DFT results

We ran HSE on a substitutional nitrogen impurity (N_O) in amorphous In₂O₃ (mean over sites) (remark: a learned potential made the glass; not checked against measurements, and a related check on crystals missed; a single hole may be bound too weakly) and found that its donor ionization energy (+1/0) is 0.16 eV, its (0/-1) thermodynamic transition level below the conduction band edge is 0.34 eV, its (+1/0) thermodynamic transition level above the valence band edge is 1.85 eV and its acceptor ionization energy (0/-1) is 1.67 eV.
When the SiF* + H* → HF* + Si* step on the Si-terminated (101̄2) facet of TaSi₂ is calculated with harmonic transition-state theory on r2SCAN+rVV10//rev-vdW-DF2 (remark: the same calculation in rev-vdW-DF2 missed its lab check on barriers), the log10 of the forward reaction rate per site in s⁻¹ at unit coverages and 200 °C is -11.6, the log10 of the forward reaction rate per site in s⁻¹ at unit coverages and 300 °C is -7.2, the log10 of the forward reaction rate per site in s⁻¹ at unit coverages and 400 °C is -4.2 and the common logarithm of the rate constant of the back reaction in s⁻¹ per site, at 300 °C and unit coverages is 7.2.
When an adlayer of NH2 on Mo(110) (1.12 nm² cell) is calculated with optB88-vdW//rev-vdW-DF2, the adsorbate formation energy averaged over the layer, 0.9 nm⁻², with chemical potentials set by NH₃(g) and H₂(g) is -1.27 eV, the adsorbate formation energy averaged over the layer, 3.6 nm⁻², with chemical potentials set by NH₃(g) and H₂(g) is -1.26 eV, the adsorbate formation energy averaged over the layer, 5.3 nm⁻², with chemical potentials set by NH₃(g) and H₂(g) is -1.26 eV, the adsorbate formation energy averaged over the layer, 7.1 nm⁻², with chemical potentials set by NH₃(g) and H₂(g) is -1.25 eV, the adsorbate formation energy averaged over the layer, 8.0 nm⁻², with chemical potentials set by NH₃(g) and H₂(g) is -1.16 eV and the adsorbate formation energy averaged over the layer, 8.9 nm⁻², with chemical potentials set by NH₃(g) and H₂(g) is -1.08 eV.
We ran ωB97M-V//ωB97X-D3(BJ) on gaseous SiF2ClI (name: chlorodifluoroiodosilane) (remark: not checked against measurements) and found that its AEA is 0.98 eV and its vertical detachment energy (VDE) of the anion is 2.74 eV.
When an isolated system of one neutral silicon atom and one neutral mercury atom (lowest electronic state found, relative to the separate atoms) is calculated with scalar-relativistic MP2 (remark: not checked against measurements), the two-body interaction energy at 1.8 Å separation is 3.544 eV, the two-body interaction energy at 2 Å separation is 0.946 eV, the two-body interaction energy at 2.2 Å separation is -0.138 eV and the two-body interaction energy at 2.4 Å separation is -0.480 eV.
We ran r2SCAN-D4//ωB97X-D3(BJ) on gaseous Ni(CO)3(N2) (name: tricarbonyl(dinitrogen)nickel) (remark: not checked against measurements) and found that its adiabatic electron affinity EA_ad (anion fragments into a weakly bound complex) is 1.07 eV and its vertical electron detachment energy of the weakly bound anionic fragment complex is 1.54 eV.
We ran rev-vdW-DF2//r2SCAN+rVV10 on the reaction N-H* + Ru(EtCp)2 → N-Ru(EtCp)* + EtCpH (Ru(EtCp)2 = bis(ethylcyclopentadienyl)ruthenium) at a full inhibitor layer of butyltrihydroxysilane (bound by Si(nBu)(OH)3 + NH2* → SiC4H11O3* + NH3; 3.4 per nm²), less one molecule per cell, on amorphous Si3N4 with 4.3 NH2 and 4.3 NH per nm² (1.16 nm² cell) (remark: not checked against measurements; its edge-sharing tetrahedra may be unusually reactive; one patch of a glass that a learned potential made; the reference layer relaxed to a lower form; the separated products may be too high; the slab has a lower form) and found that its ΔE, separated reactants → separated products is 2.31 eV.
We ran LAK on r2SCAN geometries on an In atom (neighbours O at 1.99, 2.10, 2.13, 2.14 and 2.16 Å; nearest metal Zn at 3.03 Å; 4.24 Å from the defect) at interstitial H (charge 0; as H on metal; nearest metals Zn at 1.7 Å, In at 2.2 Å, Zn at 2.4 Å, Zn at 2.6 Å and Zn at 3.2 Å) in amorphous In-Ga-Zn oxide (In:Ga:Zn = 1:1:2) (remark: a learned potential made the glass; the structure isn't a minimum in HSE06; this form is never the stable one in HSE06) and found that its s contribution to the local spin moment in the PAW sphere is -0.001 electrons, its α minus β p-electron population in the atom's PAW sphere is 0.000 electrons and its local d spin magnetization in the PAW sphere is 0.001 electrons.
We ran rev-vdW-DF2//r2SCAN+rVV10 on the etch step (*Ge)2(*SiCl)GeCl + Cl2(g) → (*Ge)2GeCl2 + *SiCl2 (Cl2 breaking the Ge-Si dimer bond) on Si0.5Ge0.5(100)-(2×1), with one Cl on each dimer atom (at the Ge that starts bonded to Cl at 2.16, Ge at 2.44, Ge at 2.45 and Si at 2.47 Å, whose 2.47 Å bond breaks, 1.22 nm² cell) (remark: r2SCAN+rVV10 missed its lab check on barriers; a lower path may exist; a state is metallic, and so sensitive to the k-mesh; one random arrangement of the alloy) and found that its activation energy from the adsorbed state is 0.89 eV, its energy of the transition state with respect to the infinitely separated reactants is 0.69 eV, its reverse barrier height is 2.36 eV and its overall activation energy (maximum energy increase from any state to any subsequent state) is 0.89 eV.
When gas-phase fragmentation of the GeFI⁻ anion to I⁻ and neutral GeF is calculated with ωB97M-V//ωB97X-D3(BJ) (remark: not checked against measurements), the energy change on dissociation at 0 K is 1.25 eV.
We ran r²SCAN on Cl on O's site in amorphous Ga-Zn oxide (Ga:Zn = 2:1) (at an O site originally bonded to Ga at 1.86 Å, Ga at 1.92 Å, Ga at 2.02 Å) (remark: a learned potential made the glass; not checked against measurements; one site in one model) and found that its reaction energy ΔE for V_O (charge 0) + ½Cl₂ → filled site (charge +1) with EF at the conduction band minimum (negative if favourable) is -2.25 eV and its reaction energy ΔE for V_O (charge +2) + ½Cl₂ → filled site (charge +1) with EF at the conduction band minimum (negative if favourable) is -2.07 eV.
We ran PBE0-D3(BJ)/SMD//B3LYP-D4 on the aqueous cleavage of the Si-H bond of SiH(SiH3)2-H (a cluster model of silicon) by HF with H3O⁺ (3 further explicit waters, etchant at 1 mol/L, its parts already together, direct path with no adduct) (remark: this method missed its lab check; the change with temperature is unreliable) and found that its decadic logarithm of the Eyring–Polanyi rate per bond in s⁻¹ at 80 °C with the pre-formed etchant complex at 1 mol dm⁻³ is -3.2.
When a Zn atom (neighbours O at 1.89, 1.91 and 1.92 Å; nearest metal Zn at 2.85 Å; 2.32 Å from the defect) at an O vacancy (charge +2; the missing O was bonded to 1 In, 1 Ga and 1 Zn; nearest metals In at 2.2 Å, Zn at 2.3 Å, Ga at 2.8 Å, Zn at 3.1 Å and Zn at 3.4 Å) in amorphous multicomponent oxide with In, Ga and Zn cations in a mole ratio of 1:1:4 is calculated with HSE06 on r2SCAN geometries (remark: such values missed their lab check; a learned potential made the glass), the QCC C_Q for Zn-67 is 52.3 MHz and the ηQ is 0.15.
When Mg_{Ga} in GaN (with the pure elements as reservoirs) is calculated with r2SCAN with HSE06 band edges (remark: not checked against measurements), the defect formation enthalpy with the Fermi energy at midgap is 0.31 eV and the most stable charge state with the Fermi level at midgap is -1 e.
When one CH4 molecule in low-k organosilicate glass (SiCOH) with a 2:3 CH3:Si ratio (Si₂₇C₁₈O₄₅H₅₄ supercell) (at one cell's lowest site, centred 3.05 Å from the nearest atom of the undisturbed glass, closest contact H to H 2.53 Å) is calculated with r2SCAN on r2SCAN+rVV10 geometries (remark: not checked against measurements; the glass is a bond-switching model), the ΔE_sol (free gas → dissolved state, negative if exothermic) is -0.04 eV.
When hexagonal YPt₂B (space group P6₂22, No. 180) (r2SCAN structure) is calculated with GGA-PBEsol, the ρλ along the a axis at constant λ is 82.0 ×10⁻¹⁶ Ω m², the c-axis ρ₀λ figure of merit in the constant-mean-free-path approximation is 44.6 ×10⁻¹⁶ Ω m² and the product of bulk resistivity and electron mean free path ρ0λ (constant λ, conductivity averaged over directions) is 64.1 ×10⁻¹⁶ Ω m².
We ran ωB97M-V/C-PCM//B3LYP-D4 on the aqueous-phase HCl attack that cleaves the Y–O bond of the Y-silicate model cluster Y(OH)₂(H₂O)-OSi(OH)₃ (3 further explicit waters, etchant at 1 mol/L, its parts already together, a path on which the metal first binds the new group) (remark: this method missed its lab check; the metal has fewer neighbors than in many solids, so may react far more easily than its film; the metal may hold too few waters; ωB97M-V's barriers on metals are below measured ones; forms with a further bridge, which can be much lower, were left out) and found that its maximum Gibbs energy rise from the reactants or any minimum to a later transition state at 25 °C is 42.0 kJ/mol and its decadic logarithm of the Eyring–Polanyi rate per bond in s⁻¹ at 25 °C with the pre-formed etchant complex at 1 mol dm⁻³ is 5.4.
When polar o-ZrO₂ with 3.12% of the cations replaced by Co and 1.56% of the O sites left vacant as compensation (stress-free, one quasi-random Zr31CoO63 cell, uniform polarization reversal with the polar and spacer layers swapping roles) is calculated with r²SCAN (remark: the same calculation in r2SCAN+rVV10 missed its lab check; real films switch at far lower fields), the ideal coercive field from the steepest point of the switching energy profile, forward is 8.6 MV/cm and the intrinsic switching field from the maximum slope of the energy path, backward is 6.6 MV/cm.
We ran HSE06 on r2SCAN geometries on lutetium-doped In₂O₃ (Ia-3) with [Lu_In] = 1.9×10²¹ cm⁻³ (6.25% of that sublattice) (periodic array of neutral dopants, site beside 6 O, at the undoped r2SCAN lattice, site symmetry 2, no spin-orbit coupling) (remark: not checked against measurements) and found that its calculated host bandgap before doping is 2.587 eV.
We ran rev-vdW-DF2 on cyclo[C(CHCH₂)CHCHCHCH](ads) + O(ads) → cyclo[C(CHCH)CHCHCHCH](ads) + OH(ads) on Ir(111) (remark: this method missed its lab check) and found that its activation energy Ea (reference: reactants adsorbed separately) is 1.54 eV.
When Ge_{B} in c-BN (charge +1, no free-carrier scattering, 1e20 defects/cm³) is calculated with HSE06 (partly with r2SCAN force constants) + T-matrix and Boltzmann transport (remark: the same calculation in r2SCAN missed its lab check on dopants that give free carriers; the defect's scattering is probably a little low; from a small supercell, whose images affect the defect strongly), the mean phonon relaxation rate due to defect scattering at 3 THz is 0.73 ns⁻¹, the mean phonon relaxation rate due to defect scattering at 4 THz is 3.1 ns⁻¹, the mean phonon relaxation rate due to defect scattering at 6 THz is 51 ns⁻¹, the mean phonon relaxation rate due to defect scattering at 8 THz is 600 ns⁻¹, the mean phonon relaxation rate due to defect scattering at 12 THz is 92 ns⁻¹ and the mean phonon relaxation rate due to defect scattering at 16 THz is 87 ns⁻¹.
We ran r2SCAN+rVV10 on one Xe atom in a-SiCN:H with 39 at.% H (modeled as Si₃₆N₂₂C₂₈H₅₄) (at one cell's bottleneck, centred 1.57 Å from the nearest atom of the undisturbed glass, closest contact Xe to H 2.81 Å, at the transition state) (remark: the glass is a bond-switching model) and found that its maximum guest harmonic frequency in the frozen-host approximation is 90 1/cm and its harmonic vibrational frequency of the guest's 2nd highest mode with the glass atoms frozen is 60 1/cm.
When one Ti atom on free-standing monolayer 1H-MoS2 with Re in place of one Mo is calculated with HSE06+rVV10 on r2SCAN+rVV10 geometries (remark: the same calculation in r2SCAN+rVV10 missed its lab check), the transition-state energy relative to the isolated atom, for passage through the sheet is -1.49 eV and the energy relative to an adatom on the pristine sheet at the transition state for passing through is 0.73 eV.
When the gas-phase dissociative ionization e⁻ + AlMe3(NMe3) → AlMe3 + NMe3⁺ + 2 e⁻ is calculated with B2GP-PLYP-D3(BJ)//ωB97X-D3(BJ) (remark: not checked against measurements), the thermochemical threshold Eth(0 K) is 8.90 eV.
We ran ωB97M-V//ωB97X-D3(BJ) on the gas-phase dissociative electron attachment e⁻ + PCl2(SMe) → PCl2⁻ + SMe (remark: not checked against measurements) and found that its thermochemical threshold Eth(0 K) is 1.05 eV.
When the gas-phase abstraction Ti(N(CH3)2)3Cp + H → Ti(CH3NCH2)(N(CH3)2)2Cp + H2 is calculated with r2SCAN-D4//ωB97X-D3(BJ) (remark: the same calculation in ωB97M-V missed its lab check on transition metals' reaction enthalpies), the ΔH_rxn at 298 K is -75.2 kJ/mol.
When the gas-phase dissociative ionization e⁻ + Ta(NtBu)(NH2)2 → Ta(NH2)2⁺ + NtBu + 2 e⁻ is calculated with r2SCAN-D4//ωB97X-D3(BJ) (remark: not checked against measurements; a ground state's spin is unsure), the thermochemical threshold Eth(0 K) is 12.22 eV.
When a neutral N atom on Si's site in H-covered 4H-SiC(000-1) (0.98 nm² cell) is calculated with rev-vdW-DF2//r2SCAN+rVV10 (remark: r2SCAN+rVV10 missed its lab check; includes a rearrangement of the surface; the dopant has lost some of that site's bonds), the segregation energy from the sixth atomic layer to the second atomic layer (negative if favourable) is -0.87 eV and the segregation energy from the sixth atomic layer to the fourth atomic layer (negative if favourable) is -0.10 eV.
When monoclinic TaS3 (space group P21/m) (r2SCAN structure, axes b < a < c) is calculated with r2SCAN+SOC + Boltzmann transport with a constant relaxation time (remark: the same calculation in r2SCAN missed its lab check on Hall coefficients for a constant mean free path; without dispersion, so weakly bound layers or chains may lie too far apart; a component's sign depends on the scattering that is assumed; so anisotropic that a polycrystal's value can lie far from the mean; numerically unsure, as it hardly conducts in one direction), the ordinary Hall effect (OHE) coefficient averaged over orientations at 295 K (weak field, negative for electrons) is -18.0 ×10⁻¹⁰ m³/C.
We ran r²SCAN on trigonal CaAl₂Ge₂ (space group P3̄m1, No. 164) (r2SCAN structure) (remark: its Fermi surface is small, so slight doping could change this greatly) and found that its ballistic-limit conductance per cross-sectional area, current crossing the (0001) plane is 0.0212 ×10¹⁵ S/m², its ballistic-limit conductance per cross-sectional area, current crossing the (101̄0) plane is 0.0386 ×10¹⁵ S/m², its ballistic-limit conductance per cross-sectional area, current crossing the (112̄0) plane is 0.0391 ×10¹⁵ S/m² and its ballistic-limit conductance per cross-sectional area, current crossing the (101̄1) plane is 0.0362 ×10¹⁵ S/m².
When the gas-phase dissociative electron attachment e⁻ + MeSH → CH3⁻ + SH (parent molecule: methanethiol) is calculated with PBE0-D3(BJ)//ωB97X-D3(BJ) (remark: not checked against measurements), the thermochemical threshold Eth(0 K) is 3.18 eV.
We ran r²SCAN on cubic Cu (space group Fm3̄m, No. 225) (in hydrostatic tension) and found that its Cu–Cu distance for the most elongated neighbor pair under 0% average linear strain is 2.527 Å, its Cu–Cu distance for the most elongated neighbor pair under 0.8% average linear strain is 2.547 Å, its Cu–Cu distance for the most elongated neighbor pair under 2% average linear strain is 2.577 Å, its Cu–Cu distance for the most elongated neighbor pair under 4% average linear strain is 2.628 Å, its Cu–Cu distance for the most elongated neighbor pair under 6% average linear strain is 2.678 Å and its Cu–Cu distance for the most elongated neighbor pair under 8% average linear strain is 2.729 Å.